Computed values

* Ba2 N1 O3 Os1 [Immm]: DFT-r2SCAN ΔEf -1.87 eV atom⁻¹
* Ba3 Hf1 Ir1 O18 Ta4 Tl3 [P-3m1]: DFT-r2SCAN ΔEf -2.71 eV atom⁻¹